Computed values

When As on the Si site in ilmenite-type zinc metasilicate (1 in 8) is calculated with HSE06 (remark: doubtful: it includes the strain energy of another functional's geometry), the energy of substitution is 6.7 eV. Measurements on bulk ZnO (hexagonal, P63mc) find a band gap of 3.3 eV. We ran r2SCAN on a (110)-oriented surface of rock-salt zinc oxide (Fm-3m) (6.0 Å film) and found that its calculated energy gap is 0.5 eV. We ran r2SCAN on ZrSrAs2O8 (C2/m) (remark: doubtful) and found that its hole eff. mass (directional harmonic avg.) is 4.569 m_0. When the (100) surface of CoAl2TeO8 (Cmmm) (9.2 Å film) is calculated with PBEsol, the total magnetic moment per atom is 0.1 μ_B/atom. When ZnCd3S2Se2 (Cmm2) is calculated with MN15-L, the calculated max. energy gap near EF is 1.521 eV and the calculated energy separation between the highest filled and lowest empty states is 1.521 eV. We ran optB86b-vdW on Cd3PbSe3S (Cm) (remark: doubtful: it includes the strain energy of another functional's geometry) and found that its ΔHf is -0.5 eV/atom. We ran LDA on a nanosheet of tin telluride (SnTe) (Pnma) (1 layer) (remark: doubtful: it includes the strain energy of another functional's geometry) and found that its ΔHf is -0.1 eV/atom. When a neutral Hf self-interstitial in Sn2Hf2S3Se5 (P3m1) (36-atom cell, from the pure elements) is calculated with PBEsol (remark: doubtful: it includes the strain energy of another functional's geometry), the ΔEf is -3.0 eV.